HSE06 with r2SCAN's spin-orbit shift gives a BN/WSeTe van der Waals heterostructure a calculated E_g(bottom layer) of 1.49 eV and a calculated E_g(top layer) of 5.65 eV.